{"compound": "free-standing (111) slab of polar orthorhombic (Pca21) HfO2 with 5 cation layers", "system": "polar axis c, with 4 H2O taken up on each face per 45 Å² cell", "method": "r2SCAN+rVV10", "remark": "not checked against measurements", "mean metal–OH distance for OH bonded to 2 metal atoms at the negative polar face [Å]": 2.13, "average Bader charge of OH coordinated to 2 cations on the negatively polarized surface [e]": -0.68, "mean Bader charge of H2O bound to no cations (at the polarization's negative face) [e]": 0.00, "average cation–H2O bond length for 1-fold coordinated H2O on the negative polar surface [Å]": 2.29, "mean atoms-in-molecules (AIM) charge of H2O linked to 1 cation on the negatively poled face [e]": 0.02}
{"compound": "free-standing (111) slab of polar orthorhombic (Pca21) Hf0.5Zr0.5O2 with 5 cation layers", "system": "polar axis c, Hf and Zr in alternate planes, with 4 H2O taken up on each face and 1 × (H⁺ taken off on the positive face and H⁺ added on the negative face) per 45 Å² cell", "method": "r2SCAN+rVV10", "remark": "not checked against measurements", "avg. OH–cation bond length (CN 2, positive polar face) [Å]": 2.25, "avg. Bader partial charge of OH (bound to 2 cations, positive polar surface) [e]": -0.70, "avg. OH–cation bond length (CN 3, positive polar face) [Å]": 2.29, "avg. Bader partial charge of OH (bound to 3 cations, positive polar surface) [e]": -0.69, "average cation–H2O bond length for 1-fold coordinated H2O on the positive polar surface [Å]": 2.29, "average net Bader charge of 1-fold cation-coordinated H2O at the positive polar surface [e]": 0.00}
{"compound": "substrate-free ZrO2 film 3 cation layers thick, cut parallel to the (111) plane of the monoclinic P21/c crystal", "system": "with 4 H2O taken up on each face per 49 Å² cell", "method": "r2SCAN+rVV10", "remark": "not checked against measurements", "mean cation–OH bond distance for 2-fold coordinated OH at the surface [Å]": 2.17, "average net charge from Bader analysis of surface OH attached to 2 metal centers [e]": -0.70, "mean metal–ligand bond length of surface H2O species attached to 1 metal centre [Å]": 2.40, "average Bader charge of surface H2O bonded to 1 cation [e]": 0.01}